GeSiO4 in C2221 | PBE (remark: doubtful) | calculated band gap E$_g$: 4.07 eV
AlGaB2P4 in P3m1, neutral B-on-P antisite (site 2 of 4), 32-atom cell, from the pure elements | r2SCAN (remark: doubtful: it includes the strain energy of another functional's geometry) | formation enthalpy: 1.78 eV
alpha-Si$_3$N$_4$, C dopant on a N site (site 2 of 4), 1 in every 16 substituted | PBE (remark: doubtful: the moment doesn't fit the electron count, so bands are partly filled on this k-mesh) | total magnetic moment per cell: 0.500 μB | maximum local spin moment: 0.399 μB
SnReS$_4$ in P-6m2, No. 187, Br dopant on a S site (next to 3 Re), 1 in every 16 substituted | optB88-vdW | electronic DOS in a window of about ±0.4 eV centered on the Fermi energy: 0.491 states/eV per atom